Computed values

| compound | space group | system | method | remark | E_f [eV] |
|---|---|---|---|---|---|
| SnPtSSe3 | P3m1 | neutral lithium interstitial (Li_i), pure-element reservoirs, 24-atom supercell | optB88-vdW | doubtful: it includes the strain energy of another functional's geometry | -1.3 |
| ScZnAlO4 | Imma | neutral Zn-on-Sc antisite, 28-atom cell, from the pure elements | LDA | - | 6.8 |
| AgH | P3m1 | neutral silver vacancy (VAg), supercell of 36 atoms, under hydrogen-rich conditions | PBE+D4 | doubtful: it includes the strain energy of another functional's geometry | 1.2 |
| MoPt | P-6m2 | neutral molybdenum vacancy (VMo), (0001) biaxial strain ε = -1%, 36-atom cell, Pt-rich limit | PBEsol | - | 1.6 |
| ordered Sn0.5Ge0.25Si0.25 | P3m1 | neutral silicon-on-tin antisite defect (SiSn) (next to 3 Ge and 1 Si), pure-element reservoirs, 32-atom supercell | MACE-MPA-0 (machine-learned potential) | - | 0.2 |
| In2GaAlP4 | R3m | neutral Ga-on-In antisite (site 2 of 2), 32-atom cell, from the pure elements | PBEsol | - | -0.4 |
| AgInPt3O8 | R3m | neutral oxygen vacancy (VO) (site 4 of 4), pure-element reservoirs, 26-atom supercell | LAK | doubtful: it includes the strain energy of another functional's geometry | 1.9 |
| SnGe3 | P3m1 | neutral Ge interstitial, 36-atom cell, Sn-rich | optB86b-vdW | doubtful: it includes the strain energy of another functional's geometry | 0.6 |
| ordered In0.5Ga0.5AlSe3 | R3 | neutral indium self-interstitial (In_i), pure-element reservoirs, 30-atom supercell | LDA | doubtful | 1.3 |
| ordered Mg0.5Cd0.25Zn0.25O | P4/mmm | neutral fluorine interstitial (F_i), pure-element reservoirs, 32-atom supercell | PBE+D3(BJ) | doubtful: it includes the strain energy of another functional's geometry | 0.0 |
| A15 Nb3Rh | - | neutral rhodium vacancy (VRh), supercell of 32 atoms, under rhodium-rich conditions | PBEsol | - | 4.6 |
| ordered Zr0.5Ti0.5O2 | P2/c | neutral titanium vacancy (VTi), pure-element reservoirs, 36-atom supercell | r2SCAN | doubtful: it includes the strain energy of another functional's geometry | 17.1 |
| ordered Sb2S0.5Se2.5 | - | neutral selenium vacancy (VSe) (site 1 of 3) in a sheet, pure-element reservoirs, 20-atom supercell | PBE | doubtful: it includes the strain energy of another functional's geometry | 1.6 |
| ordered In0.25Ga0.5Al0.25As | R3m | neutral arsenic vacancy (VAs) (next to 4 Ga), pure-element reservoirs, 32-atom supercell | PET-OMat-S+D3(BJ) (machine-learned potential) | doubtful | 3.0 |
| NiO | R-3m | neutral hydrogen interstitial (H_i), supercell of 28 atoms, under oxygen-rich conditions | PBEsol | - | 1.5 |
| SiC | Imm2 | neutral C interstitial, under -3% of biaxial strain in the (110) plane, 32-atom cell, C-rich | PBEsol | - | 7.2 |
| Ga2AlSb3 | Cm | neutral gallium-on-aluminum antisite defect (GaAl), pure-element reservoirs, 30-atom supercell | PET-MAD-S 1.6 (machine-learned potential) | - | 0.0 |
| CuAlSSe | Cm | neutral selenium-on-sulfur antisite defect (SeS), biaxial ε_∥ = -2.25%, (11-20) plane in the ordered lattice's basis, cell size 36 atoms, μ_i at pure-element values | PBE | - | 0.5 |
| zincblende CdO | - | neutral cadmium vacancy (VCd), supercell of 32 atoms, under oxygen-rich conditions | LDA | doubtful: it includes the strain energy of another functional's geometry | 3.2 |
| MoSeTe | P-6m2 | neutral molybdenum vacancy (VMo) (next to 6 Te), pure-element reservoirs, 24-atom supercell | rev-vdW-DF2 | - | 2.7 |
| ordered Zn0.5Mg0.5Se0.5Te0.5 | P3m1 | neutral tellurium self-interstitial (Te_i), pure-element reservoirs, 36-atom supercell | PBE | - | 1.2 |
| Ta2W2S5Se3 | Cm | neutral S-on-Se antisite (site 1 of 3), 24-atom cell, from the pure elements | PET-OMat-S (machine-learned potential) | doubtful: it includes the strain energy of another functional's geometry | -0.5 |
| ordered Mg0.5Zn0.5O | R-3m | neutral magnesium vacancy (VMg), pure-element reservoirs, 32-atom supercell | WC | doubtful: it includes the strain energy of another functional's geometry | 8.1 |
| InGa5N6 | Cm | neutral gallium vacancy (VGa) (site 5 of 5), pure-element reservoirs, 36-atom supercell | PBEsol | - | 7.5 |
| InBNSb | R3m | neutral N vacancy, 28-atom cell, from the pure elements | optB88-vdW | doubtful: it includes the strain energy of another functional's geometry | 1.3 |
| CuPt-ordered InGaAs2 | R3m | neutral As vacancy (next to 1 Ga and 3 In), 28-atom cell, from the pure elements | PBE | - | 2.0 |
| LaYO3 | P21/m | neutral oxygen vacancy (VO) (next to 3 La and 1 Y), pure-element reservoirs, 30-atom supercell | LDA | - | 7.2 |
| ZnTlGaO4 | R3m | neutral thallium vacancy (VTl), pure-element reservoirs, 28-atom supercell | LDA | doubtful: it includes the strain energy of another functional's geometry | 6.8 |
| GeSi2 | P3m1 | neutral silicon vacancy (VSi) (site 8 of 8), supercell of 36 atoms, under germanium-rich conditions | PBEsol | doubtful: it includes the strain energy of another functional's geometry | 3.1 |
| ordered HgS0.5Se0.5 | P-4m2 | neutral selenium vacancy (VSe), pure-element reservoirs, 32-atom supercell | PBEsol | - | 1.6 |
| AgCuGa2O4 | P-6m2 | neutral gallium self-interstitial (Ga_i), pure-element reservoirs, 32-atom supercell | PET-OMat-S (machine-learned potential) | - | 2.3 |
| ordered YTa0.5Nb0.5O4 | C2 | neutral yttrium vacancy (VY) (site 1 of 2), pure-element reservoirs, 24-atom supercell | MACE-MPA-0 (machine-learned potential) | - | 12.7 |